Compound  System  Method  Remark  Computed gap between occupied and unoccupied bands of the doped supercell at the sampled k-points [eV]
4H-SiC (P63mc) doped with tellurium to 1.3×10²¹ cm⁻³ (2.78% of the carbon sites)  periodic array of neutral dopants, site beside 4 Si (hexagonal), at the undoped r2SCAN lattice, site symmetry m, no spin-orbit coupling  HSE06 on r²SCAN geometries  not checked against measurements; another form is close in energy, and other methods may prefer it  0.713